formula; system; theory; remark; result
vacuum-separated ZrO2 (011) slab containing 8 cation planes and constructed from the non-centrosymmetric orthorhombic structure (space group Pca2_1); polar axis [001], H2O-covered surfaces (3 H2O/38 Å² each); r2SCAN+rVV10; not checked against measurements; "mean cation–anion bond length in cation layer 1 (numbered from the positively polarized face) 2.134 Å; mean cation–anion bond length in cation layer 2 (numbered from the positively polarized face) 2.145 Å; mean cation–anion bond length in cation layer 3 (numbered from the positively polarized face) 2.138 Å; mean cation–anion bond length in cation layer 4 (numbered from the positively polarized face) 2.133 Å; mean cation–anion bond length in cation layer 5 (numbered from the positively polarized face) 2.131 Å; mean cation–anion bond length in cation layer 6 (numbered from the positively polarized face) 2.139 Å"
slab model of the monoclinic HfO2 (-101) surface (P21/c, free-standing, 16 cation layers); uncovered surfaces; r2SCAN+rVV10; not checked against measurements; "average bond length d_avg in cation layer 1 from the surface (mean of both sides of the slab) 2.064 Å; average bond length d_avg in cation layer 2 from the surface (mean of both sides of the slab) 2.122 Å; average bond length d_avg in cation layer 3 from the surface (mean of both sides of the slab) 2.130 Å; average bond length d_avg in cation layer 4 from the surface (mean of both sides of the slab) 2.126 Å; average bond length d_avg in cation layer 5 from the surface (mean of both sides of the slab) 2.125 Å; average bond length d_avg in cation layer 6 from the surface (mean of both sides of the slab) 2.125 Å"